compound, symmetry, theory, remark, result
ScMo6S8, P1, r²SCAN, -, elastic constant C11 146 GPa; elastic constant C12 49.6 GPa; elastic constant C13 46.6 GPa; elastic constant C22 177 GPa; elastic constant C23 55.5 GPa; elastic constant C33 164 GPa
CsCl-type GdAg, "Pm-3m, no. 221", r²SCAN, -, elastic constant C11 96.5 GPa; elastic constant C12 54.0 GPa; elastic constant C44 33.7 GPa
β-La2WO6, "P212121, no. 19", r²SCAN, -, elastic constant C11 224 GPa; elastic constant C12 97.2 GPa; elastic constant C13 98.9 GPa; elastic constant C22 157 GPa; elastic constant C23 96.0 GPa; elastic constant C33 223 GPa
trigonal BaMgIn2Ga2, "P-3m1, no. 164", r²SCAN, elastically unstable, elastic constant C11 47.5 GPa; elastic constant C12 43.7 GPa; elastic constant C13 23.8 GPa; elastic constant C33 66.2 GPa; elastic constant C44 18.2 GPa; elastic constant C14 8.5 GPa
orthorhombic Ba2SrF6, "Immm, no. 71", r²SCAN, -, elastic constant C11 100 GPa; elastic constant C12 46.6 GPa; elastic constant C13 45.3 GPa; elastic constant C22 105 GPa; elastic constant C23 46.5 GPa; elastic constant C33 102 GPa
orthorhombic LaYCo2, "Pmc21, no. 26", r²SCAN, -, elastic constant C11 92.3 GPa; elastic constant C12 35.3 GPa; elastic constant C13 42.1 GPa; elastic constant C22 40.7 GPa; elastic constant C23 42.9 GPa; elastic constant C33 99.9 GPa
monoclinic Ni5Rh4Ir, "C2/m, no. 12", r²SCAN, -, elastic constant C46 5.3 GPa
monoclinic Ba3Sn2P4, "P21/c, no. 14", r²SCAN+rVV10, -, elastic constant C46 9.2 GPa
Cs2BaThS4, P2/m, r²SCAN+rVV10, -, elastic constant C46 7.4 GPa
monoclinic La3Ag2Al4, "C2/m, no. 12", r²SCAN, -, elastic constant C11 113 GPa; elastic constant C12 43.1 GPa; elastic constant C13 30.5 GPa; elastic constant C22 129 GPa; elastic constant C23 40.7 GPa; elastic constant C33 109 GPa
monoclinic PbFe3(P2O7)2, "P21/c, no. 14", r²SCAN+U, -, elastic constant C11 151 GPa; elastic constant C12 60.5 GPa; elastic constant C13 77.5 GPa; elastic constant C22 134 GPa; elastic constant C23 72.0 GPa; elastic constant C33 185 GPa
rhombohedral Ba2AuAs, "R3m, no. 160", r²SCAN+rVV10, -, elastic constant C11 45.5 GPa; elastic constant C12 21.3 GPa; elastic constant C13 17.9 GPa; elastic constant C33 45.1 GPa; elastic constant C44 15.6 GPa; elastic constant C14 -3.3 GPa
Heusler HoCu2In, -, r²SCAN, -, elastic constant C11 144 GPa; elastic constant C12 75.0 GPa; elastic constant C44 55.3 GPa
tetragonal AgBiW2O8, "I-4, no. 82", r²SCAN, -, elastic constant C11 140 GPa; elastic constant C12 80.9 GPa; elastic constant C13 63.6 GPa; elastic constant C33 122 GPa; elastic constant C44 22.3 GPa; elastic constant C66 38.4 GPa
monoclinic Mg2CuSn, "P21/m, no. 11", r²SCAN, -, elastic constant C44 23.7 GPa; elastic constant C55 16.2 GPa; elastic constant C66 52.4 GPa; elastic constant C15 11.8 GPa; elastic constant C25 -5.2 GPa; elastic constant C35 1.1 GPa
hexagonal V4ZnAlN2, "P-6m2, no. 187", r²SCAN, -, elastic constant C11 344 GPa; elastic constant C12 62.2 GPa; elastic constant C13 104 GPa; elastic constant C33 319 GPa; elastic constant C44 123 GPa